{"formula": "RbIn4I5", "sg": "#87", "xc": "r2SCAN+rVV10 shifted to the HSE06 gap", "refractive index n (λ → ∞)": 2.45, "ion-clamped dielectric constant": 5.98, "RI at 589 nm": 2.82, "optical birefringence (λ → ∞)": 0.043, "Δn(589 nm)": 0.164, "optical absorption edge at 1 μm⁻¹ (direct transitions only) [eV]": 2.18}
{"formula": "Sr2AuP", "sg": "#166", "xc": "r2SCAN+rVV10 shifted to the HSE06 gap", "refractive index n (λ → ∞)": 3.06, "ion-clamped dielectric constant": 9.39, "RI at 589 nm": 3.54, "optical birefringence (λ → ∞)": 0.441, "Δn(589 nm)": 0.189, "optical absorption edge at 1 μm⁻¹ (direct transitions only) [eV]": 1.05}
{"formula": "NaOsH2Br8", "sg": "#12", "xc": "r2SCAN+rVV10 shifted to the HSE06 gap", "refractive index n (λ → ∞)": 2.27, "ion-clamped dielectric constant": 5.13, "RI at 589 nm": 2.56, "optical birefringence (λ → ∞)": 0.121, "Δn(589 nm)": 0.115, "optical absorption edge at 1 μm⁻¹ (direct transitions only) [eV]": 1.51}
{"formula": "Cu2CdGeSe4", "sg": "#7", "xc": "r2SCAN shifted to the HSE06 gap", "refractive index n (λ → ∞)": 3.03, "ion-clamped dielectric constant": 9.18, "RI at 589 nm": 3.19, "optical birefringence (λ → ∞)": 0.054, "Δn(589 nm)": 0.313, "optical absorption edge at 1 μm⁻¹ (direct transitions only) [eV]": 0.95}
{"formula": "NaYb(BH4)4", "sg": "#15", "xc": "r2SCAN shifted to the HSE06 gap", "refractive index n (λ → ∞)": 1.50, "ion-clamped dielectric constant": 2.25, "RI at 589 nm": 1.51, "optical birefringence (λ → ∞)": 0.008, "Δn(589 nm)": 0.009, "Abbe number Vd": 59}
{"formula": "Ce2O3", "sg": "#164", "measured": "refractive index 1.95", "xc": "r2SCAN+U shifted to the HSE06 gap", "refractive index n (λ → ∞)": 2.07, "ion-clamped dielectric constant": 4.27, "RI at 589 nm": 2.13, "optical birefringence (λ → ∞)": 0.013, "Δn(589 nm)": 0.009, "Abbe number Vd": 17}
{"formula": "TlSnPS4", "sg": "#33", "xc": "r2SCAN+rVV10 shifted to the HSE06 gap", "refractive index n (λ → ∞)": 2.71, "ion-clamped dielectric constant": 7.34, "RI at 589 nm": 2.99, "optical birefringence (λ → ∞)": 0.052, "Δn(589 nm)": 0.056, "optical absorption edge at 1 μm⁻¹ (direct transitions only) [eV]": 2.51}
{"formula": "KTaBr6", "sg": "#216", "xc": "r2SCAN+rVV10 shifted to the HSE06 gap", "refractive index n (λ → ∞)": 2.05, "ion-clamped dielectric constant": 4.21, "RI at 589 nm": 2.23, "optical absorption edge at 1 μm⁻¹ (direct transitions only) [eV]": 2.83, "theoretical onset–gap separation (E_onset − E_gap) [eV]": 0.12, "optical absorption edge at 10 μm⁻¹ (direct transitions only) [eV]": 3.22}